compound; space group; case; theory; remark; result
clean Si0.25Ge0.75(001)-2×1; -; "band of the Si-H stretch of SiH3 bonded to Si (the higher in wavenumber of 2 such; one mode per cell) at the reacting site after the step Si2H6(g) → Si2H5* + H* (at the two atoms of one dimer (bare Si and bare Si)), 2.5 nm² cell"; rev-vdW-DF2; the product may have lower forms; harmonic vibrational wavenumber ν̃ 2130 cm-1
the gas-phase dissociative ionization e⁻ + SeOCl2 → SeCl2 + O⁺ + 2 e⁻; -; -; CCSD(T)//ωB97X-D3(BJ); not checked against measurements; thermochemical threshold at 0 K 17.19 eV
ferroelectric LiNbO3; R3c; As on Li's site; hybrid DFT (HSE06); the host's gap is unsure; "transition level ε(+2/+4) measured from the VBM 3.09 eV; transition level ε(+2/+4) measured down from the CBM 2.14 eV"
the gas-phase reaction SnCl(NMe2)3 → Sn(NMe2)3 + Cl; -; -; r²SCAN-D4//PBE0-D3(BJ); -; bond dissociation energy at 298 K (as an enthalpy) 345.3 kJ/mol
Ge; Fd3̄m; γ-line for a rigid shift of 1/2[11̄0] on the (111) plane, in the glide set; HSE06 on r²SCAN geometries; "not checked against measurements; the cell has little or no gap"; unstable stacking energy, atoms relaxed laterally as well as along the fault normal 1726 mJ/m²
hafnon (HfSiO₄); -; point defect Al_{Si}, charge 0, spin 1/2, about Cs symmetry, nucleus: Hf with 8 O at 2.05 to 2.29 Å, 2.2 Å from the atom with the most spin; r²SCAN on HSE06 geometries; "a lower, rearranged state exists; the isotropic part lacks core polarization"; "isotropic hyperfine coupling constant of ¹⁷⁷Hf -13.2 MHz; ¹⁷⁷Hf dipolar HFC A_dip (A∥ = A_iso + 2A_dip) -0.69 MHz"
the reaction H2O* → OH* + H* on Si-terminated tetragonal WSi2(112); -; -; optB88-vdW//rev-vdW-DF2; not checked against measurements; reaction energy at infinite separation of the adsorbed species -1.61 eV
clean TiN(100) surface; -; "surface Ti atom (bonded to 5 N, and to O of the adsorbate; 0.1 Å above the adsorbate-free surface's top heavy atom; one of 2 alike) beside intact adsorbed MoO2Cl2, coverage 0.86 per nm²"; r²SCAN+rVV10; -; "Ti-N bond length (min) 2.11 angstrom; d_max(Ti–N) 2.26 angstrom; surface–adsorbate Ti–O bond length 1.92 angstrom"
reaction Al(CH3CH(CH2)CH3)I* → Al(CH3CH(CH2)CH3)* + I* on Al-terminated θ-CuAl2(001); -; -; rev-vdW-DF2; this method puts whole depositions too far uphill; reaction energy at infinite separation of the adsorbed species 0.19 eV
WCl5 adsorbed on Ru(0001), with a quarter layer of O in hcp hollows (2×2); -; coverage 0.99 per nm², intact; vdW-DF2; not checked against measurements; adsorbate binding energy E_b (more negative = stronger binding) -2.21 eV
wurtzite BeO; P6₃mc; point defect P_{O}, neutral, 1 unpaired electron, 1e20 defects/cm³, averaged over directions; HSE06 (partly with r²SCAN force constants) + T-matrix and Boltzmann transport; "the same calculation in r2SCAN missed its lab check; leaves out scattering by the defect's spin or reorientation; the change in the bonds probably reaches beyond the atoms calculated; from a small supercell, whose images affect the defect strongly"; "reduction in lattice thermal conductivity at 300 K 61 %; 300 K thermal resistivity rise due to defects 4.1 m K/kW"
amorphous phase of Mo₆₅C₃₅; -; melt-quenched, atoms at rest; LDA + Kubo-Greenwood on PBEsol geometries; "the same calculation in r2SCAN missed its lab check on glasses; some light atoms bonded to each other; a learned potential made the glass"; residual (temperature-independent) part of the resistivity 135 μΩ cm
clean Si(100)-p(2×2) surface with asymmetric dimers; -; "surface Si atom (bonded to 3 Si, and to I of the adsorbate; 0.3 Å below the adsorbate-free surface's top heavy atom; one of 4 alike) beside reacted SiI4 (split into I2Si (on Si) and 2 × I (on Si)), coverage 0.85 per nm²"; PBEsol ΔSCF on r²SCAN+rVV10 geometries; "its lab check passed, but had no case like this; other products may be lower"; "Si 2p3/2 core-level binding energy (CLBE, from the surface's pre-adsorption vacuum level, aligned to one measured peak) 104.93 eV; Si 2p3/2 CLS relative to the substrate component 0.59 eV"
SiH₂N(C(CH₃)(NCH₃))(CH₃)* → Me-amd* + SiH₂* on Si-terminated IrSi(011) (b < a < c); -; Me-amd: N,N'-dimethylacetamidinate; rev-vdW-DF2; -; "length of the breaking N-Si bond in the transition state 2.69 angstrom; ν_imag of the transition state (magnitude, slab frozen) 64 cm-1; transition-state net Bader charge of the adsorbate -0.76 e; ZPE correction to the forward barrier -0.06 eV"
Rh; Fm-3m; Pt on Rh's site; r²SCAN + defect scattering theory; spin-orbit coupling would change it; residual resistivity increase per at.% of defects, dilute limit 0.171 μΩ cm per at.%
InGaZnO₄ in the amorphous phase; -; "O atom (bonded to 2 In, 1 Ga and 1 Zn; to 1 In, 1 Ga and 1 Zn without the defect; 3.98 Å from the defect) at interstitial H (charge -1; as a hydroxyl; nearest metals In at 2.6 Å, Zn at 2.6 Å, Ga at 2.7 Å, In at 2.7 Å and In at 2.7 Å)"; DFT (r2SCAN); "such values missed their lab check; a learned potential made the glass; metals trap two of the electrons, and in HSE06 such forms are almost never as stable as charge +1; the sign means little, as η is near 1"; "¹⁷O quadrupolar coupling constant C_Q -2.57 MHz; EFG asymmetry parameter η 0.99"
pristine (110) facet of InP; -; reaction P2(g) → P2* (adsorption of a growth species), 1.47 nm² cell; HSE06-D3(BJ)//r²SCAN+rVV10; its k-points omit Γ, so the gap may be too wide; "calculated gap of the thin slab with its surface states (before adsorption) 2.37 eV; highest occupied level of the slab (before adsorption, relative to vacuum) -5.83 eV; lowest unoccupied level of the slab (before adsorption, relative to vacuum) -3.46 eV; calculated gap of the thin slab with its surface states (with the molecule adsorbed) 2.07 eV; highest occupied level of the slab (with the molecule adsorbed, relative to vacuum) -5.88 eV; lowest unoccupied level of the slab (with the molecule adsorbed, relative to vacuum) -3.81 eV"
methylated amorphous SiO2 (a model of SiOCH), with 2.8 Si-CH3 and 1.4 OH per nm²; -; reaction O-H* + Mo(MeCp)(CO)2(NO) → O-Mo(CO)2(NO)* + MeCpH (Mo(MeCp)(CO)2(NO) = dicarbonyl(methylcyclopentadienyl)(nitrosyl)molybdenum), 1.45 nm² cell; HSE06-D3(BJ)//r²SCAN+rVV10; "r2SCAN+rVV10 missed its lab check on barriers; one patch of a glass that a learned potential made; the slab may have a lower form"; "activation energy from the adsorbed state 1.43 eV; energy of the transition state with respect to the separated reactants 0.51 eV"
Cu native-oxide surrogate, Cu₂O(100) with 5.6 bridging OH per square nanometer; -; reaction O-H* + Hf(OiPr)4 → O-Hf(OiPr)3* + iPrOH (Hf(OiPr)4 = tetraisopropoxohafnium), 1.43 nm² cell; rev-vdW-DF2//r²SCAN+rVV10; "r2SCAN+rVV10 missed its lab check on barriers; crowded by its periodic images"; energy of the transition state with respect to the separated reactants -1.25 eV
reaction RhCl(PF₃)(a) → Rh(PF₃)(a) + Cl(a) on RhSi(011) in the MnP structure with Si termination (axes b < a < c); -; -; rev-vdW-DF2; this method puts whole depositions too far uphill; reaction energy at infinite separation of the adsorbed species -0.12 eV
amorphous Al₂O₃ capacitor with Mo(110) electrodes and 6.2 excess O atoms per nm²; -; "O atom (bonded to 2 Al at 1.75 to 1.79 Å and 1 Mo at 2.15 Å; 2.2 Å into the amorphous Al2O3 from the electrode's outer plane) in a stack"; DFT (r2SCAN); "one small model of the interface; the stack has a lower, rebuilt form"; "O Bader charge (ground state) -1.60 e; electron gain on the core-hole atom in bands within about 1 eV of the Fermi level -0.02"
amorphous Si3N4 with 4.3 NH2 and 4.3 NH per nm²; -; "reaction N-H* + MoCl5 → N-MoCl4* + HCl at a full inhibitor layer of 2,2,6,6-tetramethyl-3,5-heptanedione (enol) (bound by Hthd + NH2* → C11H19O2* + NH3; 1.7 per nm²), less one molecule per cell,, 1.16 nm² cell"; r²SCAN+rVV10; "not checked against measurements; an unconfirmed saddle; its edge-sharing tetrahedra may be unusually reactive; one patch of a glass that a learned potential made; the reference layer relaxed to a lower form; the slab has a lower form"; "energy of the transition state with respect to the separated reactants -1.04 eV; ΔE_TS, inhibited minus uninhibited surface, each at its best site -0.04 eV"
Mo(111) with adsorbed Al(CH₃)F; -; -; rev-vdW-DF2; some starts fell apart, so it may be short-lived; "d(Al_ads–Mo_surf), shortest 2.65 angstrom; d(C_ads–Mo_surf), shortest 2.29 angstrom; d(F_ads–Mo_surf), shortest 2.23 angstrom; r(Al–C) within the adsorbate 2.16 angstrom; r(C–H) within the adsorbate 1.11 angstrom; r(Al–F) within the adsorbate 1.81 angstrom"
layered hexagonal AlN, held flat, with Hf substituted on 12.5% of cation sites and 4.17% of cation sites left vacant for charge compensation; -; stress-free, one quasi-random Al40Hf6N48 cell; HSE06 on r²SCAN+rVV10 geometries; this method missed its lab check; calculated energy gap (counting any defect levels) 3.67 eV
the first intermediate in the aqueous cleavage of the Si-N bond of Si(NHSiH3)2(NH2)-NH2 (a cluster model of silicon nitride) by OH⁻; -; "3 further explicit waters, etchant at 1 mol/L, associative path; at this point: adduct"; ωB97M-V/SMD//B3LYP-D4; -; "WBI of the Si–N bond to the leaving group 0.69; central Si atomic charge (IAO) 1.70 e; IAO partial charge of the leaving nitrogen atom -0.98 e; WBI(Si–O, new bond) 0.48"
rhombohedral YOF; R-3m; C on F's site; r²SCAN with HSE06 band edges; such peaks were too low in GaN; PL peak position for radiative electron capture by the +3 charge state 1.55 eV
aqueous-phase Si–N bond breaking by H₃PO₄ in silicon nitride modeled by the Si(NH₂)F₂-N(SiH₃)₂ cluster; -; 3 further explicit waters, etchant at 1 mol/L, associative path; ωB97M-V/SMD//B3LYP-D4; "this method missed its lab check; ωB97M-V's Si-N barriers are far below those from measured etch rates"; "largest free energy barrier at 25 °C measured from the reactants or any preceding minimum 37.8 kJ/mol; log10 k (Eyring, per bond, k in s⁻¹, 25 °C, 1 M etchant) 6.2; log_10 of the per-bond second-order Eyring rate constant (M⁻¹ s⁻¹) at 25 °C in the dilute limit 6.2"
amorphous mixed oxide of indium, gallium and zinc in the atomic proportions 10:1:1; -; Zn atom (bonded to 5 O at 2.02 to 2.25 Å), defect-free, quenched sample 3; LAK on r²SCAN geometries; "such values missed their lab check; a learned potential made the glass"; ⁶⁷Zn quadrupole coupling constant (C_Q) 13.4 MHz
Co(CH3CH(CH3)NC(CH2)NCH(CH3)CH3)(iPr-amd) adsorbed on Si-terminated CoSi2(111); -; iPr-amd: N,N'-diisopropylacetamidinate; rev-vdW-DF2; this method missed its lab check; formation energy w.r.t. Co(s) + CH₄(g) + NH₃(g) + H₂(g) 12.22 eV
a-InZnO (In:Zn = 2:1); -; "O atom (bonded to 2 In and 2 Zn; to 3 In and 2 Zn without the defect; 3.36 Å from the defect) at an O vacancy (charge +2; the missing O was bonded to 3 In; nearest metals In at 2.1 Å, In at 2.6 Å, In at 3.4 Å, In at 3.5 Å and In at 3.5 Å)"; DFT (r2SCAN); "not checked against measurements; a learned potential made the glass; without the cell's charged background, about 0.2 eV higher per unit of positive charge; with the core hole its sign may differ"; "initial-state oxygen 1s core-electron binding energy minus its mean value in the film without defects -0.03 eV; initial-state ΔBE(O 1s) vs. the same atom without the defect 0.22 eV"
O interstitial near the amorphous Al₂O₃/amorphous InGaZn₄O₇ interface; -; 5.4 Å into the amorphous Al2O3 from interface 2, bonded to 1 O at charge +2, bonded to 4 Al at charge -2, Fermi level at the VBM of amorphous InGaZn4O7, against O2 molecules; DFT (r2SCAN); "one site in one model; the defect moves or rebonds away from this site; not checked against measurements"; formation energy for a defect charge of 0 0.77 eV
polar orthorhombic (Pca21) ZrO2 with Lu on 3.12% of the cation sites and Ta on 3.12% of the cation sites; -; stress-free, one quasi-random Zr30LuTaO64 cell, uniform polarization reversal through the tetragonal structure; HSE06 on r²SCAN+rVV10 geometries; not checked against measurements; polarization reversal barrier 39.7 meV per formula unit